Simulation summary

When Nb2 O8 W1 in Cmmm, #65 is calculated with DFT-r2SCAN (remark: doubtful: it includes the strain energy of another functional's geometry), the mixing enthalpy with respect to Cmmm W3O8 and Cmmm Nb3O8 is -162.2 meV per atom.
When Nb1 O8 W2 in Amm2, #38 is calculated with PET-OMat-S (machine-learned potential) (remark: doubtful: the cell and its end members may not have kept one structure), the mixing enthalpy with respect to Cmmm W3O8 and Cmmm Nb3O8 is -70.72 meV per atom.